Simulation summary

trigonal B3AlN2As2 (P3m1) was studied in MACE-MPA-0 (machine-learned potential), where its lowest optical phonon at the zone centre (negative if imaginary) equals 76.22 cm⁻¹. orthorhombic Ge3Si5 (Amm2) was studied in Tersoff (force field), where its lowest optical phonon at the zone centre (negative if imaginary) equals 123.8 cm⁻¹. cubic perovskite CsCdF3 (Pm-3m) (+3% biaxial strain in the (111) plane, other dimensions held) was studied in DFT (PBE), where its electron effective mass equals 0.42 m_e. Within r2SCAN meta-GGA, rhombohedral PbBi2TiO6 (R3) ((0001) plane strained biaxially by +2%, remaining dimensions unchanged) (remark: doubtful) is found to have an electron effective mass of 0.89 m_e. HfSnS4 (Imma) was studied in DFT (PBEsol), where its formation energy equals -0.95 eV/atom. Within PET-OMAD-S (machine-learned potential), tetragonal RbCdSb (P4/nmm) (at the lattice parameters of KCdSb) is found to have a shear modulus (Hill average) of 12.34 GPa, a Young's modulus (Hill average) of 32.69 GPa, an elastic constant C11 of 54.86 GPa, an elastic constant C12 of 15.68 GPa, an elastic constant C13 of 22.48 GPa and an elastic constant C33 of 48.28 GPa. Ru2GeSi (P21) was studied in SevenNet-l3i5+D3(BJ) (machine-learned potential), where its volume equals 13.5 Å³/atom. In the lab, S (native sulfur, Fddd) shows a band gap of 2.6 eV (approximate). cubic S (Pm-3m) was studied in vdW-DF-C09, where its computed band gap equals 0.00 eV.